Computed values

r²SCAN+SOC predicts that a neutral Cu-on-Pd antisite in PdCu2 (I4/mmm) (27-atom cell, Pd-rich) has an E_f of 0.6 eV.

WC predicts that a substitutional K impurity at the Sr site in InAu4Sr (F-43m, cubic) (25% K doping) has a density of states N(E) averaged over approximately E_F ± 0.4 eV of 0.504 states/eV per atom.

r²SCAN predicts that In3Ag7 (C2/m, monoclinic) has a cell parameter a of 15.12 Å, a b-axis lattice constant of 4.262 Å, a unit-cell parameter c of 5.923 Å, a calculated density of 9.784 g cm⁻³, an average distance from each atom to its closest neighbor of 2.913 Å and a β (conventional cell) of 102.1 deg.

r²SCAN gives the (10-10) surface of Ag2V3S6Se (P-62m) (9.4 Å film) (remark: doubtful) a magnetic moment per atom of 0.1 μB per atom.

r²SCAN predicts that Ga5Mn2Hf (C2/m, monoclinic) has a density of states N(E) averaged over approximately E_F ± 0.4 eV of 0.343 states/eV per atom, a spin polarization around the Fermi energy of -14.75 % and a maximum local spin moment of 3.273 μB.

r²SCAN gives the (001) face of Pt4Rh4W (I4/mmm, tetragonal) (5.8-Å-thick slab) a specific surface energy of 2.6 J m-2.

PBEsol+DMFT predicts that the (10-11) surface of hcp Ni (P63/mmc) (5.6 Å film) has a maximum PM-phase persistent d-shell moment of 0.628 μB, a largest equal-time local magnetic moment of any d shell of 1.043 μB and a quasiparticle mass renormalization of 3.742.

GGA-PBEsol gives neutral antisite Pt on the Mg sublattice in Pd3PtMg2 (Cmmm, orthorhombic) (supercell of 36 atoms) a density of states N(E) averaged over approximately E_F ± 0.4 eV of 0.592 states/eV per atom.

r²SCAN predicts that Pd substituting for Si (site 1 of 2) in SiO2 (C2/m) (1 in 12) has a total magnetic moment per cell of 2 μB and a maximum local spin moment of 0.837 μB.

HSE06 gives Au substituting for Pt in Ca2Pt3Sn (R-3m) (1 in 12) a substitution energy E_sub of 0.9 eV.

r²SCAN+SOC predicts that a substitutional Te impurity at the Se site (6-fold site) in Nb3Se4 (P63/m, hexagonal) (substitution level 1/24) (remark: doubtful: it includes the strain energy of another functional's geometry) has a substitution energy E_sub of 1.3 eV.

GGA-PBEsol predicts that the (100) face of Al2PdTi3 (Cmmm, orthorhombic) (9.5-Å-thick slab) has a density of states N(E) averaged over approximately E_F ± 0.2 eV of 1.271 states/eV per atom.

GGA-PBEsol gives a neutral interstitial H atom in NiRh2Ta (P4/mmm, tetragonal) (supercell of 32 atoms) a density of states N(E) averaged over approximately E_F ± 0.4 eV of 0.617 states/eV per atom.

r²SCAN gives a substitutional C impurity at the P site (site 3 of 5) in Nb8AsP7 (Amm2, orthorhombic) (substitution level 1/14) a substitution energy E_sub of 2.6 eV.

HSE06 gives the (110) face of MnCuBaSe3 (Cmcm, orthorhombic) (3.8-Å-thick slab) (remark: doubtful: it includes the strain energy of another functional's geometry) a specific surface energy of 0.3 J m-2.

r²SCAN gives the (001) face of Ag2SrGeS4 (I222, orthorhombic) (3.8-Å-thick slab) a calculated energy gap of 2.3 eV. In the lab, bulk Ag2SrGeS4 (tetragonal) shows a band gap of 1.73 eV.

HSE06+D3(BJ) gives a substitutional Fe impurity at the Ga site (site 1 of 6) in Ga6TeSe5 (P3m1, trigonal) (substitution level 1/18) (remark: doubtful) a calculated widest band gap in the vicinity of the Fermi level of 0.533 eV.

HSE06 predicts that RuCeSi3 (I4mm, tetragonal) has a density of states N(E) averaged over approximately E_F ± 0.4 eV of 0.479 states/eV per atom.

r²SCAN+rVV10 gives neutral antisite Si on the Mg sublattice in NiMgSi (P4/nmm, tetragonal) (supercell of 48 atoms) a density of states N(E) averaged over approximately E_F ± 0.4 eV of 0.474 states/eV per atom.

SevenNet-l3i5+D3(BJ) (machine-learned potential) gives a neutral O monovacancy (6-fold site) in TiMg6O8 (Fm-3m, cubic) (30-atom supercell, referenced to the pure elements) an E_f of 8.0 eV.

HSEsol gives the (010) face of Au9Ti (C2/m, monoclinic) (8.0-Å-thick slab) a workfunction of 5.0 eV.

LDA predicts that a (001)-oriented slab of Y2MgSe3 (≈9-Å-thick layer, indices in the ordered crystal's lattice basis) has a density of states N(E) averaged over approximately E_F ± 0.2 eV of 0.540 states/eV per atom.

GGA-PBEsol predicts that the (101) face of Al4Pd5Mg (P4/mmm, tetragonal) (8.9-Å-thick slab) has a density of states N(E) averaged over approximately E_F ± 0.2 eV of 0.404 states/eV per atom.

r²SCAN predicts that a neutral O monovacancy (site 2 of 3) in a sheet of As2O3 (supercell of 20 atoms, under oxygen-rich conditions) has an E_f of 3.0 eV.